DFT results

According to r2SCAN on HSE06 geometries, a defect pair of a Zn substitutional on Al and a Zn substitutional on Al in corundum (Al2O3) (charge +1, spin 3/2, about C1 symmetry, nucleus: Al with 6 O at 1.83 to 1.98 Å, 1.95 Å from the atom with the most spin) (remark: the ground state is unsure) has a ²⁷Al CQ of 2.87 MHz and a N↑ − N↓ in the atom's Voronoi cell of -0.009 electrons.

At the PBEsol on HSE06 geometries level, a W substitutional on Al in AlN (charge +2, spin 1/2, about Cs symmetry, nucleus: Al with 4 N at 1.85 to 1.94 Å, 3.21 Å from the atom with the most spin, mean of 2 alike) shows a ²⁷Al CQ of 7.27 MHz and a N↑ − N↓ in the atom's Voronoi cell of 0.011 electrons.